Q: What does PBEsol give for a (10$\bar{1}$1)-oriented Mo$_{2}$O$_{3}$ surface [R$\bar{3}$c] (9.7 Å film)?
A: The surface energy is 2.38 J/m².

Q: What does r2SCAN+D4 give for a 2D sheet of GaCl [C2/m] (4 layers)?
A: The mean electron effective mass is 0.50 electron masses.

Q: What does PBEsol give for SnGe$_{2}$Si$_{3}$N$_{8}$ [Cc]?
A: The longitudinal speed of sound in a polycrystal is 8.244 km/s, the transverse speed of sound in a polycrystal is 4.532 km/s and the elastic Debye temperature is 655.8 K.

Q: What does r2SCAN+D3(BJ) give for BaBi$_{2}$F$_{12}$ [P$\bar{1}$]?
A: The mean electron effective mass is 0.95 electron masses.

Task: estimate the r2SCAN result for a (0001)-oriented Mg$_{3}$YZn$_{3}$ surface [P6$_{3}$/m] (11.4 Å film).
Answer: density of states within about 0.2 eV of the Fermi level 0.552 states/eV per atom

Q: What does MS1 give for Ru$_{\mathrm{Co}}$ (next to 4 Co and 8 Pt) in Co$_{2}$Pt$_{2}$PdNi [P4mm] (25% Ru)?
A: The density of states within about 0.4 eV of the Fermi level is 0.862 states/eV per atom, the spin polarisation near the Fermi level is -37.79 %, the net spin moment of the cell is 10.05 μB and the largest spin moment on one atom is 2.173 μB.

Q: What does r2SCAN+D3(BJ) give for As$_{\mathrm{S}}$ in 1T-NbS$_{2}$ (1 in 18)?
A: The lattice constant a is 3.376 Å, the lattice constant c is 5.866 Å, the mean distance from the doped site to its 3 nearest neighbours is 2.583 Å and the change in volume per atom is 0.167 %.

Task: estimate the r2SCAN result for Ga$_{\mathrm{Au}}$ in Au$_{2}$Pd$_{3}$Sn$_{2}$ [C2/m] (1 in 8).
Answer: density of states within about 0.4 eV of the Fermi level 0.339 states/eV per atom

Q: What does HISS give for a (001)-oriented Sc$_{5}$TiIn$_{6}$ surface [Immm] (6.6 Å film) (remark: doubtful: it includes the strain energy of another functional's geometry)?
A: The surface energy is 1.13 J/m².

Task: estimate the HSE06 result for Cd$_{\mathrm{Al}}$ in Cu$_{2}$GaAlSe$_{4}$ [I$\bar{4}$2m] (1 in 5).
Answer: substitution energy 1.61 eV

Q: What does TM give for a (100)-oriented LaCuAuGe$_{2}$ surface [I$\bar{4}$m2] (8.5 Å film)?
A: The density of states within about 0.2 eV of the Fermi level is 0.449 states/eV per atom.

Q: What does HSE06 give for a (100)-oriented BaAlSiF surface [P4/nmm] (12.6 Å film)?
A: The ionization potential is 3.34 eV.